First-principles data

Crystal; Symmetry; Case; Theory; Remark; Substitution energy E_sub [eV]
rock-salt ClCs; -; Te_Cl defect, 1 in 16; PBEsol; -; 3.78
alpha-AlNaO2; -; Ge_Al defect, 1 in 16; PBE; doubtful: it includes the strain energy of another functional's geometry; 5.75
MgHf2N3I; P4/mmm; Bi substituting for Mg, 1 in 4; PET-MAD-S 1.6 (machine-learned potential); -; 6.85
HgTi3; No. 221; Ga_Hg defect, 1 in 8; LDA; -; -1.03
AsNaZn; No. 129; Cu_Zn defect, 1 in 8; PBE; doubtful: it includes the strain energy of another functional's geometry; 0.36
In4N3P; No. 215; Te_P defect, 1 in 4; SCAN; doubtful: it includes the strain energy of another functional's geometry; 0.90
B2LiRh; No. 187; C_B defect, 1 in 12; SevenNet-0 (machine-learned potential); -; 0.63
Ga3AsSb2; Pm; Ge substituting for Ga (site 3 of 6), 1 in 12; MACE-MPA-0 (machine-learned potential); -; 0.75
GeN4Si2; No. 11; Ce_Si defect (site 1 of 2), 1 in 8; PET-OMat-S (machine-learned potential); -; 2.71
SnGe2SeTe2; P3m1; As substituting for Se, 1 in 4; LDA; doubtful: it includes the strain energy of another functional's geometry; 0.72
CaCu5-type Ni5Y; -; Sr_Y defect, 1 in 6; PBE; -; 1.89
defect chalcopyrite Ga2HgS4; -; Al_Hg defect, 1 in 5; SevenNet-l3i5 (machine-learned potential); -; -1.87
ReTa; No. 65; Nb_Ta defect, 1 in 16; PBE; doubtful: it includes the strain energy of another functional's geometry; 0.09
RuTeTi; No. 216; Se_Te defect, 1 in 8; r2SCAN; -; 0.23
Al2GaInN4; No. 8; Mg_Al defect (site 2 of 4), 1 in 8; SevenNet-l3i5+D3(BJ) (machine-learned potential); -; 2.25
Co2Ni3Si10; No. 12; Fe_Ni defect (site 2 of 2), 1 in 6; SevenNet-l3i5 (machine-learned potential); -; -0.51